Calculated properties

Within GGA-PBEsol, the D023 Al3Zr(114) / 7 atomic planes of Ta-terminated rock-salt TaN(111) / D023 Al3Zr(114) junction (layers given from bottom to top, coincidence supercell of 1:7:1 surface cells, strain ≤ 3.5%, close-packed directions rotated by 26° then 26° from one crystal to the next, both leads in the same orientation) (remark: the same calculation in r2SCAN missed its lab check; an idealized interface) is found to have a work of adhesion at the upper TaN/Al₃Zr interface of 3.90 J m-2.
the fcc copper (111) junction with a 6-atomic-plane rock-salt TiN(001) liner (layers given from bottom to top, coincidence supercell of 5:3:5 surface cells, strain ≤ 2.3%, close-packed directions rotated by 14° then 14° from one crystal to the next, both leads in the same orientation) was studied in r²SCAN (remark: this method missed its lab check; an idealized interface), where its adhesion strength as work of adhesion, TiN to overlying Cu equals 1.31 J m-2.
Within RPBE, the interface between fcc Rh(111) and CsCl-type RhAl(110) (layers bottom-up, 10:5 surface cells, max. strain 2.4%, close-packed directions parallel) (remark: the same calculation in r2SCAN missed its lab check; an idealized interface) is found to have an interfacial work of adhesion, RhAl overlayer on Rh of 3.17 J m-2.
the fcc Rh(111)–fcc Rh(111) contact with a bcc Ta(110) interlayer 7 monolayers thick (layers given from bottom to top, coincidence supercell of 11:9:11 surface cells, strain ≤ 0.4%, close-packed directions rotated by 5° then 5° from one crystal to the next, both leads in the same orientation) was studied in r²SCAN (remark: this method missed its lab check; an idealized interface; it has moments that may be an artifact), where its Wad of the Ta/upper Rh interface equals 5.59 J m-2.
the L12 Al3Sc(111) / 7 atomic planes of N-terminated rock-salt TaN(111) / L12 Al3Sc(111) junction (layers given from bottom to top, coincidence supercell of 4:13:4 surface cells, strain ≤ 2.1%, close-packed directions rotated by 14° then 14° from one crystal to the next, both leads in the same orientation) was studied in GGA-PBEsol (remark: the same calculation in r2SCAN missed its lab check; an idealized interface), where its work of adhesion at the upper TaN/Al₃Sc interface equals 1.99 J m-2.
Within GGA-PBEsol, the coincidence interface of Mo(110) with Si-terminated 3C-SiC(111) (6:5 coincidence cell, rotation angle 19.5°, SiC strained by 2.3% and 0.2%) (remark: the same calculation in r2SCAN missed its lab check; an idealized interface; its electronic or magnetic state is unsure) is found to have a work of adhesion, Wad of 4.23 J m-2 and a W_sep for adhesive failure, both faces keeping their interfacial atoms of 4.69 J m-2.
Within GGA-PBEsol, the coincidence interface of Mo(110) with N-terminated wurtzite AlN(000-1) (6:5 coincidence cell, rotation angle 19.5°, AlN strained by 1.4% and -0.6%) (remark: the same calculation in r2SCAN missed its lab check; an idealized interface) is found to have a work of adhesion, Wad of 4.54 J m-2.
Within RPBE, the bcc Mo(001) / Ru-terminated CsCl-type RuAl(001) junction (bottom-up layer order, up to 2.8% applied strain, close-packed rows parallel) (remark: the same calculation in r2SCAN missed its lab check; an idealized interface) is found to have an interfacial work of adhesion, RuAl overlayer on Mo of 6.20 J m-2.